Computed values

We ran DFT-r2SCAN on Al5 Mg2 Pd3 [Cmc2_1] and found that its D(EF) is 0.30 per eV per atom.
When Be2 F6 Mg1 [C2/c] is calculated with DFT-r2SCAN, the average Mg Bader charge is 1.80 e, the average Be Bader charge is 1.79 e and the average F Bader charge is -0.90 e.
We ran DFT-r2SCAN on Ir2 Rh1 Sr2 [Immm] and found that its product of resistivity and electron mean free path along the least favourable axis is 168 ×10⁻¹⁶ Ω m².
We ran r²SCAN shifted to the HSE06 gap + SOC on F7 Fr3 Mg2 [I4/mmm] and found that its energy at which direct absorption first reaches 1 per micrometre is 7.13 eV, its theoretical absorption edge offset above Eg is 0.18 eV, its energy at which direct absorption first reaches 10 per micrometre is 8.28 eV, its direct optical absorption coefficient α at λ = 589 nm is 0.00 per μm and its maximum theoretical PV efficiency for a 0.5-micrometer-thick absorber (direct absorption only) is 0.0 %.